r2SCAN with HSE06's shift gives amorphous Ag5Te66S29 (remark: a learned potential made the glass) a n at 1550 nm of 4.425. r2SCAN with HSE06's shift gives amorphous germanium-antimony-tellurium-sulfur (10 at.% Ge, 9 at.% Sb, 76 at.% Te and 5 at.% S) (remark: a learned potential made the glass) a n at 1550 nm of 4.658. r2SCAN with HSE06's shift predicts that amorphous germanium-arsenic-tellurium (41 at.% Ge, 20 at.% As and 39 at.% Te) (remark: a learned potential made the glass) has a n at 1550 nm of 4.530. r2SCAN with HSE06's shift gives amorphous germanium-arsenic-selenium (16 at.% Ge, 8 at.% As and 76 at.% Se) (remark: a learned potential made the glass) a n at 1550 nm of 2.536. r2SCAN with HSE06's shift gives amorphous germanium-arsenic-tellurium (37 at.% Ge, 24 at.% As and 39 at.% Te) (remark: a learned potential made the glass) a n at 1550 nm of 4.670. r2SCAN with HSE06's shift predicts that amorphous germanium-selenium-sulfur (49 at.% Ge, 30 at.% Se and 21 at.% S) (remark: a learned potential made the glass) has a n at 1550 nm of 3.245. r2SCAN with HSE06's shift predicts that amorphous germanium-antimony-tellurium-selenium (10 at.% Ge, 11 at.% Sb, 12 at.% Te and 67 at.% Se) (remark: a learned potential made the glass) has a n at 1550 nm of 2.951. r2SCAN with HSE06's shift gives amorphous germanium-selenium (33 at.% Ge and 67 at.% Se) (remark: a learned potential made the glass) a n at 1550 nm of 2.484. r2SCAN with HSE06's shift gives amorphous germanium-antimony-tellurium-sulfur (20 at.% Ge, 20 at.% Sb, 38 at.% Te and 22 at.% S) (remark: a learned potential made the glass) a n at 1550 nm of 3.762. r2SCAN with HSE06's shift gives amorphous silicon-tellurium (15 at.% Si and 85 at.% Te) (remark: a learned potential made the glass) a n at 1550 nm of 4.200. r2SCAN with HSE06's shift gives amorphous silicon-tellurium-selenium (13 at.% Si, 37 at.% Te and 50 at.% Se) (remark: a learned potential made the glass) a n at 1550 nm of 3.257. r2SCAN with HSE06's shift gives amorphous silicon-tellurium (35 at.% Si and 65 at.% Te) (remark: a learned potential made the glass) a n at 1550 nm of 2.967. r2SCAN with HSE06's shift gives amorphous arsenic-selenium (16 at.% As and 84 at.% Se) (remark: a learned potential made the glass) a n at 1550 nm of 2.774. r2SCAN with HSE06's shift gives amorphous Sb38Ge22Te40 (remark: a learned potential made the glass) a n at 1550 nm of 5.380. r2SCAN with HSE06's shift predicts that amorphous germanium-arsenic-tellurium-selenium (21 at.% Ge, 13 at.% As, 45 at.% Te and 21 at.% Se) (remark: a learned potential made the glass) has a n at 1550 nm of 3.678. r2SCAN with HSE06's shift gives amorphous arsenic-antimony-selenium (35 at.% As, 24 at.% Sb and 41 at.% Se) (remark: a learned potential made the glass) a n at 1550 nm of 3.431. r2SCAN with HSE06's shift predicts that amorphous germanium-arsenic-selenium (17 at.% Ge, 50 at.% As and 33 at.% Se) (remark: a learned potential made the glass) has a n at 1550 nm of 3.344. r2SCAN with HSE06's shift gives amorphous arsenic-antimony-tellurium-sulfur (15 at.% As, 47 at.% Sb, 29 at.% Te and 9 at.% S) (remark: a learned potential made the glass) a n at 1550 nm of 5.047. r2SCAN with HSE06's shift gives amorphous germanium-antimony-selenium-sulfur (30 at.% Ge, 21 at.% Sb, 26 at.% Se and 23 at.% S) (remark: a learned potential made the glass) a n at 1550 nm of 3.468. r2SCAN with HSE06's shift gives amorphous Ga20Ge14Si12Se54 (remark: a learned potential made the glass) a n at 1550 nm of 2.767. r2SCAN with HSE06's shift predicts that amorphous Ge18Se82 (remark: a learned potential made the glass) has a n at 1550 nm of 2.509. r2SCAN with HSE06's shift gives amorphous germanium-selenium-sulfur (36 at.% Ge, 57 at.% Se and 7 at.% S) (remark: a learned potential made the glass) a n at 1550 nm of 2.506. r2SCAN with HSE06's shift predicts that amorphous Ge30Sb13As12Te45 (remark: a learned potential made the glass) has a n at 1550 nm of 4.871. r2SCAN with HSE06's shift predicts that amorphous germanium-arsenic-selenium (9 at.% Ge, 30 at.% As and 61 at.% Se) (remark: a learned potential made the glass) has a n at 1550 nm of 2.751.